amorphous SiO₂ surface bearing 4.1 OH groups per nm², reaction O-H* + HfCp2Cl2 → O-Hf(C5H5)2Cl* + HCl (HfCp2Cl2 = dichlorobis(cyclopentadienyl)hafnium), 1.45 nm² cell
functional: optB88-vdW//r2SCAN+rVV10
remark: r2SCAN+rVV10 missed its lab check on barriers; a lower path may exist; one patch of a glass that a learned potential made; the slab has a lower form
transition-state energy relative to the separated reactants: -0.53 eV